formula & space group & method & bulk modulus [GPa] \\
\hline
intermetallic HoIn & Pm-3m, No. 221 & r²SCAN & 64 \\
Al2Te4O11 & P2_1/c, No. 14 & r2SCAN+D4 & 65 \\
scandium indium oxide (Sc2In4O9) & P-3c1, No. 165 & r²SCAN & 181 \\
Bi5CuS8 & C2/m & r2SCAN+rVV10 & 50 \\